Calculated properties

SnBr2I2 (C2/c) by r2SCAN+D3(BJ) → shortest Br–X distance (X in the first shell) 2.475 Å, maximum first-shell bond length around bromine 2.475 Å